DFT results

rev-vdW-DF2 run on Ir(hfac) adsorbed on Ir(211), hfac: hexafluoroacetylacetonate finished: nearest-neighbor distance from adsorbate Ir to surface Ir = 2.53 angstrom, closest C(ads)–Ir(surf) contact = 2.12 angstrom, closest O(ads)–Ir(surf) contact = 2.05 angstrom, r(Ir–O) within the adsorbate = 1.98 angstrom, longest oxygen-carbon bond length in the adsorbate = 1.36 angstrom, largest C-C bond length inside the adsorbate = 1.54 angstrom